DFT results

- RbLiBe2F6 (space group P1): r²SCAN+rVV10 ρ 2.92 g/cm^3, crystal binding energy relative to isolated atoms 4.93 eV atom⁻¹
- ZrGeSb (space group P4/nmm): r²SCAN+rVV10 E_form -0.7 eV atom⁻¹
- PbYBiSe4 (space group P2/m): DFT-r2SCAN magnetization M 0.0 μ_B/atom
- SrTa2Cl12 (space group P-4): r²SCAN+rVV10 magnetization M 0.0 μ_B/atom
- Zr2ReTc3 (space group Cmcm): DFT-r2SCAN calculated energy gap 0.0 eV
- CeCr2B6 (space group Immm): DFT-r2SCAN magnetization M 0.0 μ_B/atom
- ferroelectric RbH2PO4 (space group Fdd2): DFT-r2SCAN calculated minimum direct band gap 6.03 eV
- CaGeS2 (space group P21/m): DFT-r2SCAN calculated energy gap 1.0 eV